First-principles data

Crystal  Space group  Theory  Total magnetic moment per atom [μB per atom]
Pd2PtH2  I4/mmm, No. 139  r2SCAN meta-GGA  0.00
rock-salt NaCl  Fm-3m  r2SCAN meta-GGA  0.00
Rb2BeTiO4  Cm, No. 8  r²SCAN+rVV10  0.00
ReRhPt  Pnma, No. 62  r2SCAN meta-GGA  0.00